DFT results

bulk diffusion of Au in fcc Ir; RPBE (remark: the same calculation in r2SCAN missed its lab check); substitutional Au energy relative to the most stable Au site there 0.00 eV; energy of the Au–vacancy complex on Ir sites above the most stable Au configuration there 1.25 eV
Au diffusion along the coincidence interface of Cu(111) with N-terminated WC-type TaN(0001), matched at 4:3 surface cells, rotated by 30°, TaN strained by -0.6% and -0.6%; GGA-PBEsol (remark: the same calculation in r2SCAN missed its lab check; an idealized interface); substitutional Au energy relative to the most stable Au site there 0.00 eV; energy of the Au–vacancy complex on Cu sites above the most stable Au configuration there 0.36 eV